Task: estimate the PBEsol+SOC result for Rh2Co3Ni (C2/m).
Answer: D(E) averaged from about 0.2 eV below to about 0.2 eV above EF 1.381 states/eV per atom, max. atomic spin moment ms 1.813 Bohr magnetons and largest magnitude of the atomic orbital moment μL 0.083 Bohr magnetons